DFT results

According to PBEsol, Al2AsPO8 (I-4) (-1.2% biaxial strain in the (001) plane) has a lattice constant a of 7.098 Å, a lattice constant c of 15.09 Å, a density of 2.515 g/cm³, a mean distance to the nearest neighbour of 1.636 Å, a shortest distance from P to its first shell of neighbours of 1.534 Å and a longest distance from P to its first shell of neighbours of 1.536 Å.

At the PBEsol level, LiAu2 (P-3m1) (+3.6% biaxial strain in the (0001) plane) shows a lattice constant a of 2.926 Å, a lattice constant c of 6.671 Å, a density of 13.46 g/cm³, a mean distance to the nearest neighbour of 2.696 Å, a shortest distance from Li to its first shell of neighbours of 2.696 Å and a longest distance from Li to its first shell of neighbours of 2.926 Å.